Q: What does HSE06 hybrid DFT give for an O vacancy near the interface of amorphous HfO2 on amorphous InGaZnO4 (2.7 Å into the amorphous InGaZnO4 from interface 1, at a site bonded to 1 Ga + 1 In + 1 Zn) (remark: one site in one model)?
A: The total spin magnetisation in charge state +1 is 1 μ_B, the minimum Zn-In distance across the vacancy (q = +1) is 3.03 Å and the largest atomic Hirshfeld spin population, on In, charge state +1 is 0.40 μ_B.

Q: What does HSE06 hybrid DFT give for Si substituting for Se in free-standing monolayer 2H-WSe2 (remark: such sites, shapes and spins missed their lab check)?
A: The total magnetic moment (spin only) in charge state 0 is 0.0 μ_B, the nearest-neighbor Si–W distance in charge state 0 is 2.38 Å, the Bader charge of the Si atom in charge state 0 is 0.40 e, the total magnetic moment (spin only) in charge state -1 is 1 μ_B, the nearest-neighbor Si–W distance in charge state -1 is 2.46 Å and the Bader charge of the Si atom in charge state -1 is 0.15 e.

Q: What does HSE06 hybrid DFT give for Nb on Mo's site beside an adatom of H in free-standing monolayer 2H-MoTe2 (remark: the same atoms are lower as another defect; may be a broken-symmetry spin state; such sites, shapes and spins missed their lab check)?
A: The total magnetic moment (spin only) in charge state -1 is 1 μ_B.

Task: estimate the HSE06 hybrid DFT result for a Si dangling bond (backed by three Si, a model of the Pb1 centre) near the interface of SiO2 on Si(001) (model 3) (1.1 Å into the Si from interface 1) (remark: one site in one model).
Answer: total spin magnetisation in charge state +1 0.00 μ_B, nearest-neighbour distance of the Si atom (Si–Si), q = +1 2.269 Å and IAO partial charge on Si (charge state +1) 0.14 e

Task: estimate the HSE06 hybrid DFT result for an O vacancy near the interface of SiO2 on 4H-SiC(11-20) (3.0 Å into the amorphous SiO2 from interface 2, at a site bonded to 2 Si) (remark: one site in one model).
Answer: total spin magnetisation in charge state +2 0.00 μ_B and shortest Si-Si distance across the vacancy in charge state +2 4.98 Å

Task: estimate the HSE06 hybrid DFT result for hydrogen interstitial close to the amorphous Al2O3/amorphous InGaZnO4 interface (5.2 Å into the amorphous Al2O3 from interface 2, bonded to 1 O at charge +1, bonded to 1 Al at charge -1) (remark: one site in one model).
Answer: total spin magnetisation in charge state 0 1 μ_B, IAO partial charge on H (charge state 0) 0.09 e and largest atomic Hirshfeld spin population, on H, charge state 0 0.52 μ_B

Q: What does HSE06 hybrid DFT give for N on O's site with added H near the interface of amorphous SiO2 on amorphous InGaZnO4 (model 2) (1.8 Å into the amorphous SiO2 from interface 1) (remark: one site in one model; the passivant doesn't stay bonded at the defect)?
A: The total spin magnetisation in charge state +2 is 0.00 μ_B.

Task: estimate the HSE06 hybrid DFT result for a Si dangling bond (backed by three Si, a model of the Pb1 centre) with added H near the interface of Si4O5N2 on Si(001) (1.1 Å into the Si from interface 2) (remark: one site in one model).
Answer: total spin magnetisation in charge state 0 0.00 μ_B

Task: estimate the HSE06 hybrid DFT result for Fe substituting for Mo in free-standing monolayer 2H-MoS2 (remark: may be a broken-symmetry spin state; such sites, shapes and spins missed their lab check).
Answer: total magnetic moment (spin only) in charge state +2 0.0 μ_B, total magnetic moment (spin only) in charge state +1 1 μ_B, total magnetic moment (spin only) in charge state 0 2 μ_B and total magnetic moment (spin only) in charge state -1 3 μ_B

Task: estimate the HSE06 hybrid DFT result for Ga on S's site in free-standing monolayer 2H-WS2 (remark: such sites, shapes and spins missed their lab check).
Answer: total magnetic moment (spin only) in charge state +1 0.0 μ_B, nearest-neighbor Ga–W distance in charge state +1 3.36 Å, Bader charge of the Ga atom in charge state +1 0.60 e, total magnetic moment (spin only) in charge state 0 1 μ_B, nearest-neighbor Ga–W distance in charge state 0 3.22 Å and Bader charge of the Ga atom in charge state 0 0.48 e

Task: estimate the HSE06 hybrid DFT result for substitutional Cl on the Bi site in freestanding BiOCl monolayer (remark: such sites, shapes and spins missed their lab check).
Answer: total magnetic moment (spin only) in charge state +2 0.0 μ_B, total magnetic moment (spin only) in charge state +1 1 μ_B, total magnetic moment (spin only) in charge state 0 0.0 μ_B, total magnetic moment (spin only) in charge state -1 1 μ_B and total magnetic moment (spin only) in charge state -2 0.0 μ_B

Q: What does HSE06 hybrid DFT give for an O vacancy with added 2 H near the interface of amorphous Al2O3 on amorphous InGaZn4O7 (0.2 Å into the amorphous InGaZn4O7 from interface 2) (remark: one site in one model)?
A: The total spin magnetisation in charge state +2 is 0.00 μ_B.

Q: What does HSE06 hybrid DFT give for a Si vacancy near the interface of HfO2/SiO2 on Si0.75Ge0.25(001) strained to Si (1.7 Å into the Si0.75Ge0.25 from interface 1, the upper (001) face of Si0.75Ge0.25 against SiO2, at a site bonded to 1 Ge + 3 Si) (remark: one site in one model)?
A: The total spin magnetisation in charge state -2 is 0.00 μ_B and the shortest Si-Si distance across the vacancy in charge state -2 is 3.25 Å.

Q: What does HSE06 hybrid DFT give for isolated Ag adatom on an unsupported hBN monolayer (remark: such sites, shapes and spins missed their lab check)?
A: The total magnetic moment (spin only) in charge state -1 is 0.0 μ_B, the nearest-neighbor Ag–B distance in charge state -1 is 3.63 Å and the Bader charge of the Ag atom in charge state -1 is -0.81 e.

Task: estimate the r2SCAN meta-GGA result for amorphous SiOₓ (x = 1.5) containing one interstitial K atom (charge +1, mean over cells' lowest sites) (remark: the glass is a bond-switching model).
Answer: spin moment of the whole cell (N↑ − N↓) 0 μ_B

Task: estimate the HSE06 hybrid DFT result for an unsaturated bond on a C atom bonded to three Si atoms, close to the interface of Al2O3 on 4H-SiC(0001) (1.1 Å into the 4H-SiC from interface 2, the C face, (000-1), of 4H-SiC against Al2O3) (remark: one site in one model).
Answer: total spin magnetisation in charge state 0 1 μ_B, C–Si bond length, the shortest bond of the C atom, in charge state 0 1.845 Å, IAO partial charge on C (charge state 0) -0.82 e and largest atomic Hirshfeld spin population, on C, charge state 0 0.58 μ_B

Task: estimate the HSE06 hybrid DFT result for S-decorated O vacancy near the interface of amorphous HfO2 on amorphous In2O3 (2.0 Å into the amorphous HfO2 from interface 1) (remark: one site in one model).
Answer: total spin magnetisation in charge state +4 0.00 μ_B, S–O bond length, the shortest bond of the S atom, in charge state +4 1.58 Å and IAO partial charge on S (charge state +4) 0.92 e

Task: estimate the HSE06-D3(BJ) on r²SCAN+rVV10 geometries result for a single Se atom on a freestanding h-BN monolayer with one B vacancy (at the transition state for passing through).
Answer: magnetic moment from the integrated net spin density 1 μ_B and calculated E_gap(Γ) for a sheet supercell of 71 atoms 1.75 eV

Q: What does HSE06 hybrid DFT give for O-deficient site (V_O) with 2 F added, close to the a-Al2O3/a-In3GaZn2O8 interface (0.6 Å into the amorphous In3GaZn2O8 from interface 2) (remark: one site in one model)?
A: The total spin magnetisation in charge state 0 is 0.00 μ_B.

Task: estimate the HSE06 hybrid DFT result for Se adatom on a freestanding 1T-phase HfSe2 monolayer (remark: such sites, shapes and spins missed their lab check).
Answer: total magnetic moment (spin only) in charge state +2 0.0 μ_B, total magnetic moment (spin only) in charge state +1 1 μ_B, total magnetic moment (spin only) in charge state 0 0.0 μ_B, total magnetic moment (spin only) in charge state -1 1 μ_B and total magnetic moment (spin only) in charge state -2 0.0 μ_B

Q: What does HSE06 hybrid DFT give for a Ga dangling bond with two As and one O back-bond near the Al2O3/Ga-terminated GaAs(001) interface (0.5 Å into the GaAs from interface 2, the lower cation-terminated (001) face of GaAs against Al2O3) (remark: one site in one model)?
A: The total spin magnetisation in charge state +1 is 0.00 μ_B, the Ga–O bond length, the shortest bond of the Ga atom, in charge state +1 is 1.822 Å and the IAO partial charge on Ga (charge state +1) is 0.59 e.

Task: estimate the HSE06 hybrid DFT result for substitutional Cd on the In site in freestanding InSe monolayer (remark: such sites, shapes and spins missed their lab check).
Answer: total magnetic moment (spin only) in charge state -1 0.0 μ_B, nearest-neighbor Cd–Se distance in charge state -1 2.70 Å and Bader charge of the Cd atom in charge state -1 0.53 e

Q: What does HSE06 hybrid DFT give for tungsten on the hafnium site near the interface of a-HfO2 on a-InGa3Zn2O8 (0.6 Å into the amorphous HfO2 from interface 2, at a site bonded to 6 O) (remark: one site in one model)?
A: The total spin magnetisation in charge state 0 is 2 μ_B, the W–O bond length, the shortest bond of the W atom, in charge state 0 is 1.943 Å, the IAO partial charge on W (charge state 0) is 1.58 e and the largest atomic Hirshfeld spin population, on W, charge state 0 is 1.50 μ_B.

Task: estimate the HSE06 hybrid DFT result for Ni adatom on a freestanding 1T-phase SnSe2 monolayer (remark: such sites, shapes and spins missed their lab check).
Answer: total magnetic moment (spin only) in charge state +2 2 μ_B, nearest-neighbor Ni–Se distance in charge state +2 2.31 Å, Ni atom height h relative to the outer atomic plane of the sheet at charge +2 0.83 Å, Bader charge of the Ni atom in charge state +2 0.70 e, total magnetic moment (spin only) in charge state +1 1 μ_B and nearest-neighbor Ni–Se distance in charge state +1 2.33 Å

Task: estimate the HSE06 hybrid DFT result for O-deficient site (V_O) with 2 H added, close to the a-HfO2/a-InGaZn4O7 interface (1.8 Å into the amorphous InGaZn4O7 from interface 1) (remark: one site in one model; its depth differs with its charge).
Answer: total spin magnetisation in charge state +2 0.00 μ_B

Task: estimate the HSE06 hybrid DFT result for an O vacancy with added H near the interface of amorphous HfO2 on amorphous Al2O3 (0.1 Å into the amorphous Al2O3 from interface 1) (remark: one site in one model).
Answer: total spin magnetisation in charge state -1 0.00 μ_B, H–Al bond length, the shortest bond of the H atom, in charge state -1 1.637 Å and IAO partial charge on H (charge state -1) -0.28 e

Q: What does HSE06 hybrid DFT give for titanium on the hafnium site near the interface of a-HfO2 on a-SiO2 (0.4 Å into the amorphous HfO2 from interface 2, at a site bonded to 7 O) (remark: one site in one model)?
A: The total spin magnetisation in charge state 0 is 0.00 μ_B, the Ti–O bond length, the shortest bond of the Ti atom, in charge state 0 is 1.78 Å and the IAO partial charge on Ti (charge state 0) is 1.59 e.

Q: What does HSE06 hybrid DFT give for free-standing 2H-MoSe2 monolayer with an Co interstitial inside the layer (remark: the same atoms are lower as another defect; such sites, shapes and spins missed their lab check)?
A: The total magnetic moment (spin only) in charge state +1 is 2 μ_B, the nearest-neighbor Co–Mo distance in charge state +1 is 2.26 Å, the Bader charge of the Co atom in charge state +1 is 0.23 e, the total magnetic moment (spin only) in charge state 0 is 1 μ_B, the nearest-neighbor Co–Se distance in charge state 0 is 2.26 Å and the Bader charge of the Co atom in charge state 0 is 0.12 e.

Task: estimate the HSE06 hybrid DFT result for an O vacancy near the SiO2/strained-Si0.75Ge0.25(110) interface, strain set by Si (0.6 Å into the amorphous SiO2 from interface 2, at a site bonded to 2 Si) (remark: one site in one model).
Answer: total spin magnetisation in charge state +1 1 μ_B, shortest Si-Si distance across the vacancy in charge state +1 4.33 Å and largest atomic Hirshfeld spin population, on Si, charge state +1 0.54 μ_B

Task: estimate the HSE06 hybrid DFT result for an H atom in an interstitial position near the boundary between monoclinic ZrO2(001) and amorphous SiO2 (4.7 Å into the monoclinic ZrO2 from interface 1, bonded to 1 O at charge +1, bonded to 3 Zr at charge -1) (remark: one site in one model).
Answer: total spin magnetisation in charge state -1 0.00 μ_B, H–Zr bond length, the shortest bond of the H atom, in charge state -1 2.013 Å and IAO partial charge on H (charge state -1) -0.24 e

Q: What does HSE06 hybrid DFT give for oxygen interstitial close to the amorphous HfO2/amorphous In3GaZn2O8 interface (1.8 Å into the amorphous In3GaZn2O8 from interface 1, bonded to 1 Hf + 1 O at charge +2, bonded to 1 Hf + 2 Zn at charge -2) (remark: one site in one model; its depth differs with its charge)?
A: The total spin magnetisation in charge state -2 is 0.00 μ_B, the O–Hf bond length, the shortest bond of the O atom, in charge state -2 is 1.927 Å and the IAO partial charge on O (charge state -2) is -1.06 e.

Task: estimate the HSE06 hybrid DFT result for a three-Ga-backed N dangling-bond trap near Si3N4 on polar-face GaN (1.0 Å into the GaN from interface 2, the N face, (000-1), of GaN against Si3N4) (remark: one site in one model).
Answer: total spin magnetisation in charge state 0 1 μ_B, N–Ga bond length, the shortest bond of the N atom, in charge state 0 1.907 Å, IAO partial charge on N (charge state 0) -0.60 e and largest atomic Hirshfeld spin population, on N, charge state 0 0.71 μ_B